tetragonal GeTiO3 [P4mm, tetragonal] / r2SCAN / directional harmonic mean hole mass ⟨1/m_h*⟩⁻¹: 0.650 m₀
trigonal CsInMo2O8 [P-3m1, trigonal], uniaxial [11-20] strain of +2.4% / PBEsol (remark: doubtful) / directional harmonic mean hole mass ⟨1/m_h*⟩⁻¹: 3.656 m₀